Q: What does DFT-r2SCAN give for zinc telluride (ZnTe) (F-43m) (under uniaxial tension along [100], all other stress components relaxed)?
A: The length of the most stretched Zn–Te bond at 0% tensile strain is 2.648 angstrom, the length of the most stretched Zn–Te bond at 1% tensile strain is 2.651 angstrom, the length of the most stretched Zn–Te bond at 2.5% tensile strain is 2.655 angstrom, the length of the most stretched Zn–Te bond at 5% tensile strain is 2.665 angstrom, the length of the most stretched Zn–Te bond at 7.5% tensile strain is 2.676 angstrom and the length of the most stretched Zn–Te bond at 10% tensile strain is 2.688 angstrom.